{"compound": "AgCu₂Sb", "space_group": "P3m1, no. 156", "system": "-1.5% axial strain in the [112̄0] direction", "method": "DFT-LDA", "average DOS within approximately ±0.4 eV of the Fermi level [states/eV per atom]": 0.364}
{"compound": "NbW3S7Se", "space_group": "Pm", "method": "r²SCAN+rVV10", "remark": "doubtful: the average over energy may be far from the value at the Fermi level itself, and can even change the other way", "average DOS within approximately ±0.4 eV of the Fermi level [states/eV per atom]": 0.221}
{"compound": "Li₂SrTa₂S₇", "space_group": "I4/mmm, no. 139", "method": "DFT-LDA", "remark": "doubtful: the average over energy may be far from the value at the Fermi level itself, and can even change the other way", "average DOS within approximately ±0.4 eV of the Fermi level [states/eV per atom]": 0.175}
{"compound": "ScRh₆AsP₃", "space_group": "P6̄, no. 174", "method": "DFT (PBEsol)", "average DOS within approximately ±0.4 eV of the Fermi level [states/eV per atom]": 0.479}